Simulation summary

[rev-vdW-DF2] single H_Si defect in the first atomic layer of Co/Si-terminated CoSi2(110), H in a side position in the vacancy, including vacancy formation (remark: metastable, as the impurity lies lower away from the site): height of H relative to the top atomic plane of the clean surface = -0.19 Å, displacement Δr of H from its nominal lattice site = 1.03 Å, nearest-neighbor H–Co distance = 1.61 Å, nearest-neighbor H–Si distance = 1.74 Å, Bader charge on H = -0.37 e, maximum relaxation distance of any host atom = 0.18 Å
[rev-vdW-DF2] interstitial H atom beneath the Ru(10-11) surface, H coverage of 1.5 atoms/nm², most favorable site 2.15 to 4.3 Å beneath the surface: height of H relative to the top atomic plane of the clean surface = -4.17 Å, nearest-neighbor H–Ru distance = 1.93 Å, Bader charge on H = -0.18 e
[rev-vdW-DF2] H in place of one Rh atom 4.3 Å below the Al/Rh-terminated RhAl(110) surface, H sits at the side of the vacancy, whose formation is included: height of H relative to the top atomic plane of the clean surface = -4.31 Å, displacement Δr of H from its nominal lattice site = 1.29 Å, nearest-neighbor H–Rh distance = 1.65 Å, Bader charge on H = -0.45 e, maximum relaxation distance of any host atom = 0.10 Å
[rev-vdW-DF2] interstitial H atom beneath the Rh(100) surface, adsorbate density 15.5 H nm⁻² (9/cell), lowest-energy position of the weakest-bound atom for depths from 2.15 to 4.3 Å, remaining adsorbates on the surface: height of H relative to the top atomic plane of the clean surface = -3.74 Å, nearest-neighbor H–Rh distance = 1.94 Å, nearest-neighbor H–H distance between this atom and the rest of the layer = 5.11 Å, Bader charge on H = -0.06 e
[rev-vdW-DF2] H in place of one Pt atom 4.6 Å below the Pt(111) surface, H sits at the side of the vacancy, whose formation is included: height of H relative to the top atomic plane of the clean surface = -3.26 Å, displacement Δr of H from its nominal lattice site = 1.31 Å, nearest-neighbor H–Pt distance = 1.83 Å, Bader charge on H = 0.04 e, maximum relaxation distance of any host atom = 0.12 Å